First-principles data

Sr$_2$TiSnO$_6$ (space group Amm2) | DFT-PBE | harmonic mean of the directional hole effective masses 1.214 mₑ
sodium tetrafluoroaurate(III) (space group I4/mcm) | PBE+D3(BJ) (remark: doubtful) | harmonic mean of the directional hole effective masses 2.456 mₑ
GeSiO$_4$ (space group P$\bar{6}$m2), at the lattice parameters of HfSiO$_4$ | DFT-r2SCAN (remark: doubtful) | harmonic mean of the directional hole effective masses 2.092 mₑ
In$_2$AlGaO$_6$ (space group R3), strained +2.25% in shear between [1$\bar{1}$00] and [0001] | GLLB-SC (remark: doubtful) | harmonic mean of the directional hole effective masses 1.772 mₑ
YLuTa$_2$O$_8$ (space group P2), +2.4% biaxial strain in (010), no Poisson relaxation | DFT-PBEsol | harmonic mean of the directional hole effective masses 1.598 mₑ | energy relative to the unstrained structure 17.21 meV per atom | average in-plane stress (tensile positive) 9.542 GPa
W$_3$MoS$_6$Se$_2$ (space group Imm2) | PBE+D3(BJ) | harmonic mean of the directional hole effective masses 0.724 mₑ
TiSn$_3$S$_8$ (space group R$\bar{3}$m) | WC | harmonic mean of the directional hole effective masses 0.922 mₑ
HgSeWO$_6$ (space group P$\bar{4}$2$_1$m) | DFT-PBE | harmonic mean of the directional hole effective masses 1.732 mₑ
Ga$_3$ScO$_6$ (space group R$\bar{3}$), R$\bar{3}$ site ordering, fraction of unlike pairs = 50% | r²SCAN+D3(BJ) (remark: doubtful) | harmonic mean of the directional hole effective masses 2.014 mₑ
calcite-type zinc(II) carbonate | DFT-PBEsol | harmonic mean of the directional hole effective masses 1.652 mₑ
silver aluminum disulfide (space group P3m1) | DFT-r2SCAN | harmonic mean of the directional hole effective masses 0.788 mₑ
AlLuO$_3$ (space group P3m1) | DFT (LDA) (remark: doubtful) | harmonic mean of the directional hole effective masses 3.748 mₑ
rutile (titania), +2.4% biaxial strain in (110), no Poisson relaxation | DFT-PBE | harmonic mean of the directional hole effective masses 3.514 mₑ | energy relative to the unstrained structure 20.99 meV per atom | average in-plane stress (tensile positive) 12.55 GPa [measured: unstrained TiO2 (anatase, I41/amd): hole mass 0.8 m_e]
AlBN$_2$ (space group P$\bar{4}$m2), -1% equibiaxial strain in (110) | r²SCAN+D3(BJ) | harmonic mean of the directional hole effective masses 0.711 mₑ | energy relative to the unstrained structure 2.904 meV per atom | average in-plane stress (tensile positive) -5.207 GPa
PbSi$_2$N$_4$ (space group Cc) | DFT-r2SCAN | harmonic mean of the directional hole effective masses 1.227 mₑ
Ga$_3$Al$_2$Sb$_5$ (space group Imm2) | DFT-PBEsol | harmonic mean of the directional hole effective masses 0.081 mₑ